DFT results

According to r2SCAN meta-GGA, Ruddlesden-Popper NaO$_{4}$TiY (Pbcm) has a Na-site V$_{zz}$ of -0.46 ×10²¹ V/m², a Na-site field-gradient asymmetry parameter of 0.34, a size of the Na NMR quadrupolar coupling C$_{Q}$ of 1.16 MHz, a highest NQR transition frequency for Na of 0.589 MHz, an Y-site V$_{zz}$ of 8.97 ×10²¹ V/m² and an Y-site field-gradient asymmetry parameter of 0.86.

At the r2SCAN+U level, BaCo$_{2}$(PO$_{4}$)$_{2}$·H$_{2}$O (C2) shows a Ba-site V$_{zz}$ of 5.02 ×10²¹ V/m², a Ba-site field-gradient asymmetry parameter of 0.79, a size of the Ba NMR quadrupolar coupling C$_{Q}$ of 28.7 MHz, a highest NQR transition frequency for Ba of 15.7 MHz, a Co-site V$_{zz}$ of -8.06 ×10²¹ V/m² and a Co-site field-gradient asymmetry parameter of 0.26.

According to r2SCAN meta-GGA, P$_{2}$Rh$_{3}$ (P-4m2) has a P-site V$_{zz}$ of 3.53 ×10²¹ V/m² and a P-site field-gradient asymmetry parameter of 0.03.

At the r2SCAN meta-GGA level, AlW$_{5}$ (Cmmm) shows an Al-site V$_{zz}$ of -0.60 ×10²¹ V/m², an Al-site field-gradient asymmetry parameter of 0.52, a size of the Al NMR quadrupolar coupling C$_{Q}$ of 2.12 MHz and a highest NQR transition frequency for Al of 0.607 MHz.

At the r2SCAN meta-GGA level, CaCu$_{10}$Y (Pmmm) shows a Ca-site V$_{zz}$ of 2.88 ×10²¹ V/m², a Ca-site field-gradient asymmetry parameter of 0.16, a size of the Ca NMR quadrupolar coupling C$_{Q}$ of 2.84 MHz, a highest NQR transition frequency for Ca of 0.608 MHz, an Y-site V$_{zz}$ of 6.64 ×10²¹ V/m² and an Y-site field-gradient asymmetry parameter of 0.15.

At the r2SCAN meta-GGA level, HfNTi$_{2}$Zn (P4/mmm) shows a Hf-site V$_{zz}$ of -29.5 ×10²¹ V/m², a Hf-site field-gradient asymmetry parameter of 0.00, a size of the Hf NMR quadrupolar coupling C$_{Q}$ of 2404 MHz, a highest NQR transition frequency for Hf of 515 MHz, a Ti-site V$_{zz}$ of -9.38 ×10²¹ V/m² and a Ti-site field-gradient asymmetry parameter of 0.15.

At the r2SCAN+rVV10 level, AgCl$_{6}$KRe (P-31c) shows a K-site V$_{zz}$ of -0.24 ×10²¹ V/m², a K-site field-gradient asymmetry parameter of 0.03, a size of the K NMR quadrupolar coupling C$_{Q}$ of 0.351 MHz, a highest NQR transition frequency for K of 0.175 MHz, an Ag-site V$_{zz}$ of 2.80 ×10²¹ V/m² and an Ag-site field-gradient asymmetry parameter of 0.01.

At the r2SCAN meta-GGA level, SnZn$_{11}$ (I4$_{1}$/amd) shows a Sn-site V$_{zz}$ of -5.39 ×10²¹ V/m² and a Sn-site field-gradient asymmetry parameter of 0.00.

According to r2SCAN meta-GGA, As$_{2}$Ga$_{2}$O$_{7}$Sr (R32) has a Sr-site V$_{zz}$ of -3.25 ×10²¹ V/m², a Sr-site field-gradient asymmetry parameter of 0.00, a size of the Sr NMR quadrupolar coupling C$_{Q}$ of 24.0 MHz, a highest NQR transition frequency for Sr of 3.99 MHz, a Ga-site V$_{zz}$ of -3.94 ×10²¹ V/m² and a Ga-site field-gradient asymmetry parameter of 0.00.

According to r2SCAN meta-GGA, BiGa$_{3}$In$_{2}$ (C2/m) has a Bi-site V$_{zz}$ of 17.2 ×10²¹ V/m², a Bi-site field-gradient asymmetry parameter of 0.11, a size of the Bi NMR quadrupolar coupling C$_{Q}$ of 175 MHz and a highest NQR transition frequency for Bi of 29.2 MHz.

According to r2SCAN+rVV10, GeSeTe (P2$_{1}$/m) has a Se-site V$_{zz}$ of 8.23 ×10²¹ V/m² and a Se-site field-gradient asymmetry parameter of 0.73.

At the r2SCAN meta-GGA level, CoIn$_{2}$Pt$_{9}$ (P4/mmm) shows a Co-site V$_{zz}$ of -3.70 ×10²¹ V/m², a Co-site field-gradient asymmetry parameter of 0.00, a size of the Co NMR quadrupolar coupling C$_{Q}$ of 37.6 MHz, a highest NQR transition frequency for Co of 8.06 MHz, an In-site V$_{zz}$ of 1.00 ×10²¹ V/m² and an In-site field-gradient asymmetry parameter of 0.00.

According to r2SCAN+rVV10, CsMnS$_{2}$ (C2/c) has a Cs-site V$_{zz}$ of 5.96 ×10²¹ V/m², a Cs-site field-gradient asymmetry parameter of 0.48, a size of the Cs NMR quadrupolar coupling C$_{Q}$ of 0.494 MHz, a highest NQR transition frequency for Cs of 0.103 MHz, a Mn-site V$_{zz}$ of 0.32 ×10²¹ V/m² and a Mn-site field-gradient asymmetry parameter of 0.38.

At the r2SCAN+rVV10 level, Ag$_{2}$AlAsSe$_{4}$ (I-4) shows an Al-site V$_{zz}$ of 0.35 ×10²¹ V/m², an Al-site field-gradient asymmetry parameter of 0.00, a size of the Al NMR quadrupolar coupling C$_{Q}$ of 1.25 MHz, a highest NQR transition frequency for Al of 0.376 MHz, an As-site V$_{zz}$ of -0.76 ×10²¹ V/m² and an As-site field-gradient asymmetry parameter of 0.00.

According to r2SCAN meta-GGA, FeMo$_{3}$NPt (P2$_{1}$3) has a N-site V$_{zz}$ of 0.14 ×10²¹ V/m², a N-site field-gradient asymmetry parameter of 0.00, a size of the N NMR quadrupolar coupling C$_{Q}$ of 0.071 MHz and a highest NQR transition frequency for N of 0.054 MHz.

According to r2SCAN meta-GGA, Hf3SnC2 (P63/mmc) has a Sn-site V$_{zz}$ of -28.6 ×10²¹ V/m², a Sn-site field-gradient asymmetry parameter of 0.00, a C-site V$_{zz}$ of 0.42 ×10²¹ V/m² and a C-site field-gradient asymmetry parameter of 0.00.

At the r2SCAN meta-GGA level, LaMg$_{14}$Y (Amm2) shows a La-site V$_{zz}$ of 5.61 ×10²¹ V/m², a La-site field-gradient asymmetry parameter of 0.38, a size of the La NMR quadrupolar coupling C$_{Q}$ of 27.9 MHz, a highest NQR transition frequency for La of 5.89 MHz, an Y-site V$_{zz}$ of -2.77 ×10²¹ V/m² and an Y-site field-gradient asymmetry parameter of 0.19.

According to r2SCAN meta-GGA, RhIrCu (P4/nmm) has a Rh-site V$_{zz}$ of 0.93 ×10²¹ V/m², a Rh-site field-gradient asymmetry parameter of 0.00, a Cu-site V$_{zz}$ of 0.34 ×10²¹ V/m², a Cu-site field-gradient asymmetry parameter of 0.00, a size of the Cu NMR quadrupolar coupling C$_{Q}$ of 1.80 MHz and a highest NQR transition frequency for Cu of 0.901 MHz.

According to r2SCAN meta-GGA, VGa2Al8 (C2/m) has a V-site V$_{zz}$ of 2.32 ×10²¹ V/m², a V-site field-gradient asymmetry parameter of 0.47, a size of the V NMR quadrupolar coupling C$_{Q}$ of 2.92 MHz, a highest NQR transition frequency for V of 0.612 MHz, a Ga-site V$_{zz}$ of 1.20 ×10²¹ V/m² and a Ga-site field-gradient asymmetry parameter of 0.85.

According to r2SCAN+rVV10, SnTe$_{8}$Ti$_{4}$ (F-43m) has a Ti-site V$_{zz}$ of 1.94 ×10²¹ V/m², a Ti-site field-gradient asymmetry parameter of 0.84, a size of the Ti NMR quadrupolar coupling C$_{Q}$ of 11.6 MHz, a highest NQR transition frequency for Ti of 2.29 MHz, a Sn-site V$_{zz}$ of -0.67 ×10²¹ V/m² and a Sn-site field-gradient asymmetry parameter of 0.00.

According to r2SCAN+rVV10, RaCaAs2 (P-6m2) has an As-site V$_{zz}$ of 31.1 ×10²¹ V/m², an As-site field-gradient asymmetry parameter of 0.00, a size of the As NMR quadrupolar coupling C$_{Q}$ of 234 MHz and a highest NQR transition frequency for As of 117 MHz.

At the r2SCAN meta-GGA level, sodium trithiocarbonate (C2/c) shows a Na-site V$_{zz}$ of 0.49 ×10²¹ V/m², a Na-site field-gradient asymmetry parameter of 0.83, a size of the Na NMR quadrupolar coupling C$_{Q}$ of 1.23 MHz, a highest NQR transition frequency for Na of 0.682 MHz, a C-site V$_{zz}$ of 3.37 ×10²¹ V/m² and a C-site field-gradient asymmetry parameter of 0.09.

According to r2SCAN meta-GGA, InOY$_{3}$ (P4/nmm) has an In-site V$_{zz}$ of 3.79 ×10²¹ V/m², an In-site field-gradient asymmetry parameter of 0.00, a size of the In NMR quadrupolar coupling C$_{Q}$ of 70.7 MHz, a highest NQR transition frequency for In of 11.8 MHz, an O-site V$_{zz}$ of -3.13 ×10²¹ V/m² and an O-site field-gradient asymmetry parameter of 0.00.

At the r2SCAN meta-GGA level, rhodium diarsenide (P2$_{1}$/c) shows a Rh-site V$_{zz}$ of 6.14 ×10²¹ V/m² and a Rh-site field-gradient asymmetry parameter of 0.88.